Cs2ThBr5Cl in I4mm, no. 107 was studied in r2SCAN+rVV10, where its hole mass (in the ab plane) equals 1.4 m_e and its hole mass (along c) equals 7.1 m_e.